DFT results

Pt2NiCo8 in Cm; PET-OMat-S (machine-learned potential); shear modulus (Hill average): 89.34 GPa; Young's modulus (Hill average): 218.3 GPa; highest zone-centre vibration of the computed cell: 244.0 cm⁻¹; energy of mixing from Co8Ni3 and Co8Pt3 in the C2/m structure: 1.331 meV/atom; Poisson's ratio (Hill average): 0.222; longitudinal speed of sound in a polycrystal: 4.607 km/s
Al2NiNb in I-4m2; PET-OMat-S (machine-learned potential); shear modulus (Hill average): 46.19 GPa; Young's modulus (Hill average): 124.4 GPa; elastic constant C11: 186.6 GPa; elastic constant C12: 135.7 GPa; elastic constant C13: 99.71 GPa; elastic constant C33: 177.2 GPa
W2NiCoP4 in P-3m1; PET-OMat-S (machine-learned potential); shear modulus (Hill average): 105.8 GPa; Young's modulus (Hill average): 267.8 GPa; elastic constant C11: 296.2 GPa; elastic constant C12: 109.6 GPa; elastic constant C13: 146.8 GPa; elastic constant C33: 319.2 GPa
Ge11C in C2; PET-MAD-S 1.6 (machine-learned potential); shear modulus (Hill average): 44.12 GPa; Young's modulus (Hill average): 107.5 GPa; Poisson's ratio (Hill average): 0.218; Vickers hardness (empirical estimate): 6.662 GPa; longitudinal speed of sound in a polycrystal: 4.571 km/s; transverse speed of sound in a polycrystal: 2.746 km/s
Ge2SnSiO8 in Imm2; MACE-MPA-0 (machine-learned potential); shear modulus (Hill average): 121.5 GPa; Young's modulus (Hill average): 305.9 GPa; highest zone-centre vibration of the computed cell: 832.8 cm⁻¹; Poisson's ratio (Hill average): 0.259; longitudinal speed of sound in a polycrystal: 8.008 km/s; transverse speed of sound in a polycrystal: 4.569 km/s
Hg5S2Te3 in I-4m2; DFT (PBEsol); shear modulus (Hill average): 12.98 GPa; Young's modulus (Hill average): 35.70 GPa; elastic constant C11: 73.43 GPa; elastic constant C12: 28.98 GPa; elastic constant C13: 42.06 GPa; elastic constant C33: 56.76 GPa
Nb3Se12I in P4/mnc; r2SCAN meta-GGA; shear modulus (Hill average): 6.19 GPa; Young's modulus (Hill average): 16.70 GPa; elastic constant C11: 22.86 GPa; elastic constant C12: 11.46 GPa; elastic constant C13: 5.24 GPa; elastic constant C33: 100.5 GPa
AlO (aluminum monoxide) in Immm; MACE-MPA-0 (machine-learned potential); shear modulus (Hill average): 56.91 GPa; Young's modulus (Hill average): 141.5 GPa; Poisson's ratio (Hill average): 0.243; longitudinal speed of sound in a polycrystal: 7.678 km/s; transverse speed of sound in a polycrystal: 4.473 km/s; elastic Debye temperature: 635.8 K
SnPd2Sc in P6_3/mmc; PET-MAD-S 1.6 (machine-learned potential); shear modulus (Hill average): 36.19 GPa; Young's modulus (Hill average): 98.22 GPa; elastic constant C11: 188.4 GPa; elastic constant C12: 87.79 GPa; elastic constant C13: 80.18 GPa; elastic constant C33: 161.5 GPa
Mo8Co3Ir5 in Fmm2; SevenNet-0 (machine-learned potential); shear modulus (Hill average): 43.32 GPa; Young's modulus (Hill average): 122.8 GPa; highest zone-centre vibration of the computed cell: 200.0 cm⁻¹; energy of mixing from MoIr and MoCo in the Pmma structure: 5.511 meV/atom; Poisson's ratio (Hill average): 0.417; longitudinal speed of sound in a polycrystal: 4.692 km/s
Y8SnSb3Te4 in R-3m; MACE-MPA-0 (machine-learned potential); shear modulus (Hill average): 31.59 GPa; Young's modulus (Hill average): 79.59 GPa; elastic constant C11: 96.07 GPa; elastic constant C12: 29.44 GPa; elastic constant C13: 41.87 GPa; elastic constant C33: 78.60 GPa
Li2RbKTe2 in P4mm; PET-OMat-S (machine-learned potential); shear modulus (Hill average): 10.88 GPa; Young's modulus (Hill average): 27.30 GPa; energy of mixing from RbLiTe and KLiTe in the P4/nmm structure: 3.024 meV/atom; Poisson's ratio (Hill average): 0.255; longitudinal speed of sound in a polycrystal: 3.106 km/s; transverse speed of sound in a polycrystal: 1.782 km/s
Ga4B2N4AsP in Cm; SevenNet-0 (machine-learned potential); shear modulus (Hill average): 29.85 GPa; Young's modulus (Hill average): 81.83 GPa; highest zone-centre vibration of the computed cell: 839.6 cm⁻¹; energy of mixing from Ga2BN2P and Ga2BN2As in the Imm2 structure: 7.387 meV/atom; Poisson's ratio (Hill average): 0.371; Vickers hardness (empirical estimate): 4.508 GPa
NiSiO3 (nickel metasilicate) in C2/c; DFT (PBEsol); shear modulus (Hill average): 56.14 GPa; Young's modulus (Hill average): 145.2 GPa; largest spin moment on one atom: 1.625 μB; Poisson's ratio (Hill average): 0.293; longitudinal speed of sound in a polycrystal: 6.730 km/s; transverse speed of sound in a polycrystal: 3.643 km/s
BiSc4Te2Se in I4/mmm; PET-OMat-S (machine-learned potential); shear modulus (Hill average): 27.79 GPa; Young's modulus (Hill average): 72.46 GPa; elastic constant C11: 145.1 GPa; elastic constant C12: 19.25 GPa; elastic constant C13: 21.52 GPa; elastic constant C33: 139.5 GPa
CoNiAuAgSn4 in Cm; MACE-MPA-0 (machine-learned potential); shear modulus (Hill average): 34.07 GPa; Young's modulus (Hill average): 89.73 GPa; highest zone-centre vibration of the computed cell: 200.9 cm⁻¹; energy of mixing from Ni2AuAgSn4 and Co2AuAgSn4 in the C2/m structure: -1.321 meV/atom; Poisson's ratio (Hill average): 0.317; longitudinal speed of sound in a polycrystal: 3.711 km/s
Al3CoRu2 in P4/mmm; SevenNet-l3i5 (machine-learned potential); shear modulus (Hill average): 80.05 GPa; Young's modulus (Hill average): 212.7 GPa; elastic constant C11: 324.7 GPa; elastic constant C12: 143.6 GPa; elastic constant C13: 149.2 GPa; elastic constant C33: 327.7 GPa
SrSbVO5 in P-1; PET-OMat-S+D3(BJ) (machine-learned potential); shear modulus (Hill average): 26.82 GPa; Young's modulus (Hill average): 65.07 GPa; highest zone-centre vibration of the computed cell: 872.2 cm⁻¹; Poisson's ratio (Hill average): 0.213; longitudinal speed of sound in a polycrystal: 4.009 km/s; transverse speed of sound in a polycrystal: 2.421 km/s
RhIr3Ru2Zr2 in Fmmm; MACE-MPA-0 (machine-learned potential); shear modulus (Hill average): 117.4 GPa; Young's modulus (Hill average): 302.5 GPa; highest zone-centre vibration of the computed cell: 195.7 cm⁻¹; energy of mixing from ZrRuIr2 and ZrRuRh2 in the P4/mmm structure: -0.488 meV/atom; Poisson's ratio (Hill average): 0.288; longitudinal speed of sound in a polycrystal: 5.309 km/s
K5LiAs2 in R-3m; r2SCAN meta-GGA; shear modulus (Hill average): 6.64 GPa; Young's modulus (Hill average): 17.54 GPa; elastic constant C11: 33.39 GPa; elastic constant C12: 14.37 GPa; elastic constant C13: 3.38 GPa; elastic constant C33: 38.53 GPa
AgSbSe in Pnma; DFT (PBEsol); shear modulus (Hill average): 11.42 GPa; Young's modulus (Hill average): 31.59 GPa; Poisson's ratio (Hill average): 0.383; longitudinal speed of sound in a polycrystal: 3.165 km/s; transverse speed of sound in a polycrystal: 1.380 km/s; elastic Debye temperature: 151.9 K
Pd8Mg in I4/mmm; EAM (force field); shear modulus (Hill average): 37.56 GPa; Young's modulus (Hill average): 104.6 GPa; elastic constant C11: 216.4 GPa; elastic constant C12: 113.7 GPa; elastic constant C13: 151.2 GPa; elastic constant C33: 196.7 GPa
SnIn2Ag12 in I4/m; PET-OMat-S (machine-learned potential); shear modulus (Hill average): 17.25 GPa; Young's modulus (Hill average): 48.31 GPa; elastic constant C11: 96.94 GPa; elastic constant C12: 66.04 GPa; elastic constant C13: 77.45 GPa; elastic constant C33: 91.35 GPa
Mn5Ti3 in Im-3m; MACE-MPA-0 (machine-learned potential); shear modulus (Hill average): 71.48 GPa; Young's modulus (Hill average): 187.7 GPa; elastic constant C11: 283.7 GPa; elastic constant C12: 108.9 GPa; elastic constant C44: 62.47 GPa; highest zone-centre vibration of the computed cell: 270.5 cm⁻¹